According to r²SCAN, tetragonal Hf3Si in P42/n, tetragonal has a bulk modulus of 133 GPa.